Compound & Space group & System & Method & Result \\
\hline
LaHS2 & P21/m & -3% uniaxial strain along [100] & r2SCAN meta-GGA & strain energy per atom 4.029 meV per atom; tension-positive uniaxial stress -1.873 GPa \\
ordered CuS₀.₅Te₀.₅ & R3m, No. 160 & - & r2SCAN meta-GGA & formation enthalpy -0.15 eV/atom \\
Tl₂MoNaF₆ & Fm-3m, No. 225 & - & r2SCAN meta-GGA & frequency of the lowest Γ-point optical mode (negative values denote imaginary frequencies) 25.94 cm-1 \\
GaIn₂F₅ & I4mm, No. 107 & uniaxial strain ε = +2% along [110] & GW (G0W0@r2SCAN) & calculated minimum vertical band gap 4.986 eV \\